DFT results

Compound & System & Method & Remark & O 1s core ionization energy (relative to the vacuum level of the surface with no adsorbate, calibrated using one experimental peak) [eV] & O 1s core-level shift with respect to the substrate line [eV] \\
\hline
clean monoclinic HfO2(001) surface & surface O atom (bonded to 2 Hf, and to Si of the adsorbate; 0.1 Å below the adsorbate-free surface's top heavy atom) beside intact adsorbed trisilylamine, adsorbate coverage of 0.95 per nm² & HSE06 ΔSCF on r2SCAN+rVV10 geometries & its lab check passed, but had no case like this; the surface is metastable, as it has a lower form; at best metastable, as a reacted form is lower; a bond of the surface opens & 536.82 & 0.78 \\
hydroxylated α-cristobalite SiO2(101) (single silanols, 4.9 OH/nm²) & surface O atom (bonded to Si, and to Si of the adsorbate; 0.1 Å above the adsorbate-free surface's top heavy atom) beside the adsorbed product of the step O-SiH2(NHtBu)* + OH → O-SiH(NHtBu)(OH)* + H (earlier: SiH2(NHtBu)2 binds at O-H and loses NHtBu as tBuNH2), adsorbate coverage of 0.61 per nm² & PBEsol ΔSCF on r2SCAN+rVV10 geometries & its lab check passed, but had no case like this; the product may have lower forms & 537.86 & -0.08 \\